Simulation summary

1. zinc-blende Si₀.₅Ge₀.₅ in F-43m, cubic, Hᵢ center, an ordered alloy, charge 0, spin 1/2, about C3v symmetry, nucleus: Ge with 4 Si at 2.40 to 2.42 Å, 4.0 Å from the atom with the most spin, mean of 3 alike: DD-PBE0 on HSE06 geometries (remark: this charge is never the stable one; probably depends on the cell's size; sensitive to the k-mesh; the isotropic part lacks core polarization) isotropic ⁷³Ge hyperfine coupling a -1.64 MHz, axial ⁷³Ge hyperfine coupling b (A∥ = a + 2b) -1.38 MHz